Calculated properties

CaN₄ (Pnma) (wavelength: 532, thickness: 10) was studied in GGA-PBEsol, where its polarised reflectance contrast ΔR at 532 nm equals 11 points. BaN₄ (Pnma) was studied in r2SCAN meta-GGA, where its polarised reflectance contrast ΔR at 532 nm equals 15 points.